## C15 NbCo2
r²SCAN+SOC results
electronic density of states near the Fermi level (within about 0.2 eV): 1.471 states/eV per atom

## ordered Ba0.5Ca0.5Pb2 (Pnma, no. 62), +1.5% biaxial strain in the (010) plane
DFT (r2SCAN) results
lattice constant a: 9.661 Å
b: 7.173 Å
c: 11.97 Å
density ρ: 8.054 g/cm³
average nearest-neighbor distance: 3.242 Å
minimum first-shell distance around Ca: 3.216 Å

## Rh4CuAl5 (P4/mmm, no. 123), +1.2% biaxial strain in the (001) plane
DFT (PBEsol) results
remark: doubtful
electronic density of states near the Fermi level (within about 0.2 eV): 0.288 states/eV per atom

## MnFeCo4Ga2 (P4/mmm, no. 123)
DFT-LDA results
electronic density of states near the Fermi level (within about 0.2 eV): 0.406 states/eV per atom
degree of spin polarisation around EF: 69.86 %
polycrystalline shear modulus in the Voigt-Reuss-Hill approximation: 96.66 GPa
VRH-averaged elastic modulus E: 255.7 GPa
elastic stiffness coefficient c11: 416.7 GPa
elastic stiffness coefficient c12: 95.22 GPa